First-principles data

ωB97X-D3(BJ) gives gaseous Mg(NH2)(NHtBu)⁻ (doublet, anion of: amido(tert-butylamido)magnesium) a charge on the Mg atom from Hirshfeld population analysis (HPA) of -0.02 e, a net charge on the amido ligand from Hirshfeld population analysis of -0.46 e, a Hirshfeld charge of the NHtBu ligand of -0.52 e, a Hirshfeld spin population on the Mg atom of 0.87, a Hirshfeld spin density on the amido ligand of 0.06 and a Hirshfeld Nα − Nβ on the tert-butylamido ligand of 0.07.